SrIrZn intermetallic in Imma by DFT (PBEsol) -> longitudinal speed of sound in a polycrystal 3.816 km/s, transverse speed of sound in a polycrystal 1.900 km/s, elastic Debye temperature 238.1 K